Computed values

| Formula | System | Method | Remark | Bader charge of Rh at the start of migration [e] | net magnetic moment (spin) before the hop [μ_B] | NN distance of Rh (initial state, IS, of the migration path) [Å] | Host strain energy at the start of the migration path [eV] |
|---|---|---|---|---|---|---|---|
| an extra Rh atom in amorphous As2Se3 | charge 0, mean over cells | r2SCAN meta-GGA | a learned potential made the glass; the guest binds to a flaw of the glass in some cells | 0.20 | 1 | 2.36 | 2.96 |